Simulation summary

In7AlAs8 (R3m), neutral In interstitial, 48-atom cell, from the pure elements; vdW-DF3-opt2 (remark: doubtful: it includes the strain energy of another functional's geometry); E_f: 2.5 eV
monoclinic Ir4Co8NiPt (C2); PBEsol+DMFT; largest paramagnetic-state d-shell local moment at long times: 1.029 μB; instantaneous d-shell moment (maximum over sites): 1.712 μB; quasiparticle mass enhancement: 2.075
Ca3Au2AgIn3 (P-62m), (10-10) surface, 20.5 Å film; vdW-DF3-opt2 (remark: doubtful: it includes the strain energy of another functional's geometry); E_surf: 1.0 J m-2
ThCo2P2 (P4/nmm), (100) surface, 6.0 Å film; hybrid DFT (HSE06); D(E) averaged from about 0.2 eV below to about 0.2 eV above E_F: 0.198 states/eV per atom; spin polarization P close to the Fermi level: 21.13 %; maximum local spin moment: 1.541 μB
monoclinic Ba2MnB2O6 (C2/m); hybrid DFT (HSE06) (remark: not the ground state); shortest interatomic distance: 1.375 angstrom
orthorhombic MgCdTe2 (Fdd2); DFT (r2SCAN); conduction-band effective mass: 0.16 m₀
CsAgBr2Cl (I4/mmm), neutral Cl vacancy, 30-atom cell, from the pure elements; DFT (PBEsol) (remark: doubtful); E_f: 0.9 eV
monoclinic Ca3La6B2CSn3 (C2/m); PET-OMAD-S (machine-learned potential); volume per atom: 27 Å³/atom
CaOBr (C2/m), sheet, 3 layers; DFT (PBEsol); IP: 7.4 eV
rhombohedral HgGa4Sb4Te (R3m), (11-20)-oriented surface, 8.7 Å film; hybrid DFT (HSE06); E_surf: 0.4 J m-2
GeSiCSn (I212121), neutral Ge-on-Sn antisite, 32-atom cell, from the pure elements; r²SCAN+D3(BJ)-ATM; E_f: -0.3 eV
monoclinic W2Co3Pt4 (C2/m), (110)-oriented surface, 10.3 Å film; vdW-DF2; D(E) averaged from about 0.2 eV below to about 0.2 eV above E_F: 1.006 states/eV per atom; spin polarization P close to the Fermi level: -24.57 %; maximum local spin moment: 1.212 μB
monoclinic Ag2SnSb (P2_1/m), neutral vacant Sn site (Va_Sn), 32-atom cell; hybrid DFT (HSE06); D(E) averaged from about 0.4 eV below to about 0.4 eV above E_F: 0.313 states/eV per atom
cubic TiCu2Al (Fm-3m), Si atom occupying an Al lattice site (Si_Al), 1 in 8; DFT (PBEsol); D(E) averaged from about 0.4 eV below to about 0.4 eV above E_F: 0.485 states/eV per atom
cubic MgCuP (F-43m), neutral Cu-on-Mg antisite defect (Cu_Mg), 24-atom cell; hybrid DFT (HSE06); computed largest spacing between adjacent energy levels near the Fermi level: 1.343 eV; computed energy gap between occupied and unoccupied states: 0.000 eV
tetragonal Y3PdZn2 (P4/mmm), neutral N at an interstitial site (N_i), 24-atom cell; DFT (r2SCAN); D(E) averaged from about 0.4 eV below to about 0.4 eV above E_F: 0.587 states/eV per atom